When a KCl(100)/ZnSe₂(100) heterostructure is calculated with r2SCAN+rVV10 with HSE06 band edges, the band offset VBM(KCl) − VBM(ZnSe₂) is -2.35 eV and the band offset CBM(KCl) − CBM(ZnSe₂) is 2.59 eV. We ran r2SCAN+rVV10 with HSE06 band edges on P-4m2 Si3Ge(112) [diamond structure (110)] on F-43m AlSb(110) and found that its band offset VBM(Si₃Ge) − VBM(AlSb) is 0.511 eV and its band offset CBM(Si₃Ge) − CBM(AlSb) is -0.218 eV. When a BaSnO₃(100)/KTaO₃(100) heterostructure is calculated with r2SCAN+rVV10 with HSE06 band edges, the band offset VBM(BaSnO₃) − VBM(KTaO₃) is 1.11 eV and the band offset CBM(BaSnO₃) − CBM(KTaO₃) is 0.262 eV. When a Ca₄Sb₂O(001)/LaSF(001) heterostructure is calculated with r2SCAN+rVV10 with HSE06 band edges, the band offset VBM(Ca₄Sb₂O) − VBM(LaSF) is 2.77 eV and the band offset CBM(Ca₄Sb₂O) − CBM(LaSF) is 1.78 eV. When a MgTiO₃(0001)/Sb₂Te₃(0001) heterostructure is calculated with r2SCAN+rVV10 with HSE06 band edges, the band offset VBM(MgTiO₃) − VBM(Sb₂Te₃) is -1.42 eV and the band offset CBM(MgTiO₃) − CBM(Sb₂Te₃) is 3.64 eV. When an InSb(110)/SnO₂(100) heterostructure is calculated with r2SCAN+rVV10 with HSE06 band edges, the band offset VBM(InSb) − VBM(SnO₂) is 3.22 eV and the band offset CBM(InSb) − CBM(SnO₂) is 0.454 eV. We ran r2SCAN+rVV10 with HSE06 band edges on a CrGeTe₃(0001)/RbHoS₂(0001) heterostructure (remark: 4f levels left out) and found that its band offset VBM(CrGeTe₃) − VBM(RbHoS₂) is -0.192 eV and its band offset CBM(CrGeTe₃) − CBM(RbHoS₂) is -2.69 eV. We ran r2SCAN+rVV10 with HSE06 band edges on I4/mmm Ba3In2O6(001) on P-4m2 AlInP2(100) [zincblende (110)], fit 3 and found that its band offset VBM(Ba₃In₂O₆) − VBM(AlInP₂) is -1.67 eV and its band offset CBM(Ba₃In₂O₆) − CBM(AlInP₂) is -1.74 eV.